Within r2SCAN+rVV10 shifted to the HSE06 gap, monoclinic Ga2Te3 (space group #9) is found to have a refractive index at long wavelengths of 3.11, an electronic permittivity of 9.66, a refractive index at 589 nm of 3.95, a birefringence at long wavelengths of 0.078, a birefringence at 589 nm of 0.453 and an onset of direct absorption at 1 per μm of 1.79 eV.

orthorhombic Ce2Zn5Sn (space group #63) was studied in r2SCAN meta-GGA, where its resistivity times mean free path along worst axis equals 60.8 ×10⁻¹⁶ Ω m² and its spin polarisation of current equals -27 %.

Within r2SCAN meta-GGA, monoclinic Ti5Co2 (space group #15) is found to have an electrons per atom (filled shells, Ti 3d) of 2.9, a band centre from the Fermi level (filled shells, Ti 3d) of -1.72 eV, an electrons per atom (filled shells, Co 3d) of 7.9 and a band centre from the Fermi level (filled shells, Co 3d) of -2.24 eV.

Within r2SCAN meta-GGA, monoclinic Sc6Ge2BiTe3 (space group #12) is found to have a permittivity at 633 nm (ε1) of 5.4 and a permittivity at 633 nm (ε2) of 14.

Within r2SCAN+rVV10, monoclinic C6H3Cl2OTl (space group #14) is found to have a nearest neighbours (H–C) of 1.08 Å, a nearest neighbours (C–O) of 1.32 Å, a nearest neighbours (C–C) of 1.38 Å, a nearest neighbours (C–Cl) of 1.74 Å and a nearest neighbours (Tl–O) of 2.53 Å.

Within r2SCAN+rVV10 shifted to the HSE06 gap, CaSiSe3 (space group P21/c) is found to have an onset of direct absorption at 1 per μm of 3.06 eV, a calculated onset above band gap of 0.29 eV, an onset of direct absorption at 10 per μm of 3.37 eV, a direct absorption at 589 nm of 0.00 per μm and an efficiency of an ideal solar cell 0.5 μm thick by direct absorption of 3.9 %.

Within r2SCAN meta-GGA, rhombohedral Ba4YPd3O12 (space group #166) is found to have a formation energy of -2.0 eV/atom.

Within r2SCAN+rVV10, RbAu3Se2 (space group P-3m1) is found to have a formation energy of -0.4 eV/atom.